First-principles data

Sc₂NbAlB₈ (space group P6/mmm)
functional: r²SCAN
reflectance at 450 nm: 46 %
reflectance at 550 nm: 58 %
reflectance at 633 nm: 57 %
reflectance at 650 nm: 57 %

LaAg₂Al₁₀ (space group Fmmm)
functional: r²SCAN
reflectance at 450 nm: 74 %
reflectance at 550 nm: 77 %
reflectance at 633 nm: 79 %
reflectance at 650 nm: 79 %

VNi₆ (space group R-3m)
functional: r²SCAN
reflectance at 450 nm: 63 %
reflectance at 550 nm: 68 %
reflectance at 633 nm: 74 %
reflectance at 650 nm: 74 %

La₂CoInBi (space group P4/mmm)
functional: r²SCAN+rVV10
reflectance at 450 nm: 52 %
reflectance at 550 nm: 52 %
reflectance at 633 nm: 54 %
reflectance at 650 nm: 54 %

MnIrCuGa (space group F-43m)
functional: r²SCAN
reflectance at 450 nm: 52 %
reflectance at 550 nm: 50 %
reflectance at 633 nm: 53 %
reflectance at 650 nm: 54 %

YZr₂Ga₄ (space group I4/mmm)
functional: r²SCAN
reflectance at 450 nm: 50 %
reflectance at 550 nm: 47 %
reflectance at 633 nm: 44 %
reflectance at 650 nm: 44 %

TiVMnN (space group I4mm)
functional: r²SCAN
reflectance at 450 nm: 50 %
reflectance at 550 nm: 49 %
reflectance at 633 nm: 49 %
reflectance at 650 nm: 49 %

YbAg₂Se₂ (space group P-3m1)
functional: r²SCAN
reflectance at 450 nm: 26 %
reflectance at 550 nm: 26 %
reflectance at 633 nm: 22 %
reflectance at 650 nm: 21 %

SrMgZn3 (space group P42/mmc)
functional: r²SCAN
reflectance at 450 nm: 69 %
reflectance at 550 nm: 72 %
reflectance at 633 nm: 73 %
reflectance at 650 nm: 72 %

Y2RhSn (space group P4/mmm)
functional: r²SCAN
reflectance at 450 nm: 48 %
reflectance at 550 nm: 53 %
reflectance at 633 nm: 55 %
reflectance at 650 nm: 54 %

Sr₂Zn₃InAl₄ (space group P-4m2)
functional: r²SCAN
reflectance at 450 nm: 58 %
reflectance at 550 nm: 57 %
reflectance at 633 nm: 57 %
reflectance at 650 nm: 56 %

CaRhP (space group I41md)
functional: r²SCAN
reflectance at 450 nm: 50 %
reflectance at 550 nm: 51 %
reflectance at 633 nm: 51 %
reflectance at 650 nm: 51 %

ScFe₂Al₁₀ (space group Cmcm)
functional: r²SCAN
reflectance at 450 nm: 58 %
reflectance at 550 nm: 58 %
reflectance at 633 nm: 59 %
reflectance at 650 nm: 60 %

Au₃SnBi₃ (space group R-3)
functional: r²SCAN+rVV10
reflectance at 450 nm: 66 %
reflectance at 550 nm: 69 %
reflectance at 633 nm: 69 %
reflectance at 650 nm: 69 %

MgIrPdZn (space group F-43m)
functional: r²SCAN
reflectance at 450 nm: 58 %
reflectance at 550 nm: 59 %
reflectance at 633 nm: 60 %
reflectance at 650 nm: 60 %

TiTc (space group Pm-3m)
functional: r²SCAN
reflectance at 450 nm: 54 %
reflectance at 550 nm: 49 %
reflectance at 633 nm: 46 %
reflectance at 650 nm: 45 %